First-principles data

crystal & system & method & TS bond distance of the Cl–Cl bond cleaved in the reaction [Å] \\
\hline
Si(110), with one F on each top Si atom & etch step Cl2(g) → Cl (on a further Si and its neighbour Si) + Cl (on the site's own Si), with the surface's Si-Si parted (the first reaction of Cl2 near the Si-Si chain bond of (*Si)(*SiF)2SiF), 1.25 nm² cell & r2SCAN+rVV10 & 2.48 \\